We ran DFT (r2SCAN) on normal spinel MgAl<sub>2</sub>O<sub>4</sub> (+0.75% strain applied along the [111] axis) (remark: doubtful: the k-mesh, or the interpolation on it, may be too coarse) and found that its strong-absorption onset (α = 10 μm⁻¹) is 6.620 eV. When SeO<sub>2</sub> (Pmc2<sub>1</sub>, No. 26) is calculated with PBE0, the strong-absorption onset (α = 10 μm⁻¹) is 6.306 eV, the R at 589 nm is 10.58 %, the RI at 589 nm is 1.964, the extinction coefficient κ (λ = 589 nm) is 0.000, the RI at 193 nm is 3.164 and the extinction coefficient κ (λ = 193 nm) is 0.355. In the lab, SeO2 (P42/mbc) shows a refractive index of 1.76 (at 589 nm).